First-principles data

Task: estimate the HSE06 result for Al on Si's site next to interstitial Cu in alpha-quartz SiO2 [P3221] (charge -1, spin 1/2, about C2 symmetry, nucleus: O with 1 Si at 1.60 Å, 1 Al at 1.75 Å and 1 Cu at 2.07 Å, 2.07 Å from the atom with the most spin, mean of 2 alike) (remark: this charge is never the stable one).
Answer: ¹⁷O hyperfine coupling (Axx + Ayy + Azz)/3 -17.4 MHz, oxygen-17 anisotropic hyperfine constant b, defined by A∥ = a + 2b -2.10 MHz, e²qQ/h for ¹⁷O -3.65 MHz, η 0.85, net unpaired spin inside the atomic Voronoi polyhedron 0.016 electrons and s-projected spin magnetization within the atom's PAW sphere 0.002 electrons

Q: What does HSE06 give for a complex of a vacant oxygen site and an indium atom occupying a hafnium lattice site in monoclinic hafnia [P2₁/c, no. 14] (charge 0, spin 1/2, on the O site with 3 Hf at a mean 2.08 Å, about C1 symmetry, nucleus: O with 4 Hf at 2.13 to 2.32 Å, 4.11 Å from the atom with the most spin) (remark: this charge is never the stable one)?
A: The ¹⁷O hyperfine coupling (Axx + Ayy + Azz)/3 is -14.6 MHz, the oxygen-17 anisotropic hyperfine constant b, defined by A∥ = a + 2b is -3.96 MHz, the e²qQ/h for ¹⁷O is -0.87 MHz, the η is 0.64, the net unpaired spin inside the atomic Voronoi polyhedron is 0.057 electrons and the s-projected spin magnetization within the atom's PAW sphere is 0.002 electrons.

Q: What does r²SCAN on HSE06 geometries give for a complex of a zinc antisite on the gallium site and a zinc antisite on the gallium site in InGaZnO₄ (IGZO) [P2/m, no. 10] (Ga and Zn ordered in rows, charge +1, spin 3/2, about Cs symmetry, nucleus: O with 3 Zn at 2.00 to 2.01 Å, with the most spin) (remark: in a test radical the isotropic part was over 25% off the all-electron value)?
A: The ¹⁷O hyperfine coupling (Axx + Ayy + Azz)/3 is -30.2 MHz and the oxygen-17 anisotropic hyperfine constant b, defined by A∥ = a + 2b is -32.6 MHz.

Q: What does r²SCAN on HSE06 geometries give for a vacant titanium site in anatase titanium dioxide [I4₁/amd, no. 141] (charge -1, spin 1/2, about Cs symmetry, nucleus: O with 2 Ti at 1.79 to 1.82 Å, 2.62 Å from the atom with the most spin, mean of 2 alike) (remark: this charge is never the stable one; the state is in doubt; in a test radical the isotropic part was over 25% off the all-electron value)?
A: The ¹⁷O hyperfine coupling (Axx + Ayy + Azz)/3 is -6.61 MHz and the oxygen-17 anisotropic hyperfine constant b, defined by A∥ = a + 2b is -1.88 MHz.

Task: estimate the PBEsol on HSE06 geometries result for a nitrogen interstitial defect in ordered Hf₀.₅Zr₀.₅O₂ [Pc, no. 7] (polar orthorhombic phase, Hf and Zr in alternate (001) planes, charge +2, spin 1/2, about C1 symmetry, nucleus: O with 1 N at 1.31 Å, 2 Hf at 2.17 to 2.29 Å and 1 Zr at 2.74 Å, 1.31 Å from the atom with the most spin).
Answer: ¹⁷O hyperfine coupling (Axx + Ayy + Azz)/3 -7.25 MHz, oxygen-17 anisotropic hyperfine constant b, defined by A∥ = a + 2b -33.0 MHz, e²qQ/h for ¹⁷O -10.5 MHz and net unpaired spin inside the atomic Voronoi polyhedron 0.194 electrons

Q: What does PBEsol on HSE06 geometries give for an iron atom occupying an aluminum lattice site in α-aluminum oxide (charge 0, spin 5/2, about C3 symmetry, nucleus: O with 3 Al at 1.85 to 1.97 Å and 1 Fe at 2.07 Å, 2.07 Å from the atom with the most spin, mean of 3 alike)?
A: The ¹⁷O hyperfine coupling (Axx + Ayy + Azz)/3 is -10.0 MHz, the oxygen-17 anisotropic hyperfine constant b, defined by A∥ = a + 2b is -3.31 MHz, the e²qQ/h for ¹⁷O is 2.25 MHz and the net unpaired spin inside the atomic Voronoi polyhedron is 0.108 electrons.

Task: estimate the PBEsol on HSE06 geometries result for a complex of a vacant gallium site and an aluminum atom occupying a gallium lattice site in monoclinic gallium(III) oxide (charge -1, spin 1, on the Ga site with 4 O at a mean 1.84 Å and the Ga site with 4 O at a mean 1.84 Å, about C2h symmetry, nucleus: O with 2 Ga at 1.97 Å, with the most spin, mean of 2 alike).
Answer: ¹⁷O hyperfine coupling (Axx + Ayy + Azz)/3 -13.3 MHz, oxygen-17 anisotropic hyperfine constant b, defined by A∥ = a + 2b -54.0 MHz, e²qQ/h for ¹⁷O -10.6 MHz and net unpaired spin inside the atomic Voronoi polyhedron 0.748 electrons

Task: estimate the HSE06 result for a nitrogen atom occupying an oxygen lattice site in monoclinic zirconium dioxide [P2₁/c, no. 14] (charge 0, spin 1/2, on the O site with 3 Zr at a mean 2.09 Å, about C1 symmetry, nucleus: O with 3 Zr at 2.05 to 2.16 Å, 2.83 Å from the atom with the most spin) (remark: this charge is never the stable one).
Answer: ¹⁷O hyperfine coupling (Axx + Ayy + Azz)/3 -8.13 MHz, oxygen-17 anisotropic hyperfine constant b, defined by A∥ = a + 2b -5.01 MHz, e²qQ/h for ¹⁷O -0.67 MHz, η 0.34, net unpaired spin inside the atomic Voronoi polyhedron 0.030 electrons and s-projected spin magnetization within the atom's PAW sphere 0.001 electrons

Task: estimate the r²SCAN on HSE06 geometries result for Ag on Zn's site in wurtzite ZnO [P63mc] (charge +1, spin 1, about Cs symmetry, nucleus: O with 4 Zn at 1.95 to 1.98 Å, 5.1 Å from the atom with the most spin, mean of 2 alike) (remark: in a test radical the isotropic part was over 25% off the all-electron value).
Answer: ¹⁷O hyperfine coupling (Axx + Ayy + Azz)/3 -1.79 MHz and oxygen-17 anisotropic hyperfine constant b, defined by A∥ = a + 2b -2.15 MHz

Q: What does PBEsol on HSE06 geometries give for a complex of a vacant indium site and a fluorine atom occupying an oxygen lattice site in bixbyite indium(III) oxide (charge -1, spin 1/2, on the In site with 6 O at a mean 2.19 Å, about C1 symmetry, nucleus: O with 3 In at 2.10 to 2.11 Å, 2.99 Å from the atom with the most spin) (remark: this charge is never the stable one)?
A: The ¹⁷O hyperfine coupling (Axx + Ayy + Azz)/3 is -5.75 MHz, the oxygen-17 anisotropic hyperfine constant b, defined by A∥ = a + 2b is -13.1 MHz, the e²qQ/h for ¹⁷O is 3.13 MHz and the net unpaired spin inside the atomic Voronoi polyhedron is 0.086 electrons.

Task: estimate the DD-PBE0 on HSE06 geometries result for Si on Hf's site in HfSiO4 [I41/amd] (charge +2, spin 1, about C1 symmetry, nucleus: O with 1 Si at 1.64 Å and 2 Hf at 2.15 to 2.23 Å, 4.46 Å from the atom with the most spin) (remark: a lower, rearranged state exists).
Answer: ¹⁷O hyperfine coupling (Axx + Ayy + Azz)/3 -9.05 MHz, oxygen-17 anisotropic hyperfine constant b, defined by A∥ = a + 2b -8.75 MHz and net unpaired spin inside the atomic Voronoi polyhedron 0.098 electrons